Computed values

With rev-vdW-DF2, we obtain for the band of the O-H stretch of weakly hydrogen-bonded OH bonded to Si (one mode per cell) at the reacting site before the step O-SiMe3* + SiH(NMe2)3 → O-SiH(NMe2)2* + SiMe3(NMe2) (earlier: SiMe3(NMe2) binds at O-H and loses NMe2 as HNMe2) on α-cristobalite SiO2(101) surface with 4.9 single silanol groups per nm² (lateral cell size 1.6 nm²) (remark: such values missed their lab check in r2SCAN+rVV10) a harmonic wavenumber of 3535 cm-1. With rev-vdW-DF2, we obtain for the band of the wag of SiH2 bonded to N and O (one mode per cell) at the reacting site before the step O-SiH2(NHtBu)* + H2O → O-SiH2(OH)* + tBuNH2 (earlier: SiH2(NHtBu)2 binds at O-H and loses NHtBu as tBuNH2) on amorphous InGaZnO4 with 6.9 OH per nm² (1.2 nm² cell) (remark: such values missed their lab check in r2SCAN+rVV10; one small patch, and a learned potential made the glass) a harmonic wavenumber of 883 cm-1.